compound & case & theory & remark & shortest non-bonded adsorbate O to surface Ti distance [Å] \\
\hline
EtOH adsorbed on TiN(111), with a full layer of F in the places of the next N & undissociated, 1.08 molecules/nm² & r2SCAN+rVV10 & an idealized termination & 3.57 \\
W(CO)6* on rutile TiO2(110) fluorinated with 5.2 on-top and 5.2 bridging F per nm² & undissociated, 0.87 molecules/nm² & r2SCAN+rVV10 & the gap nearly closes, so it's sensitive to the cell and method; the surface is metastable, as it has a lower form & 3.84 \\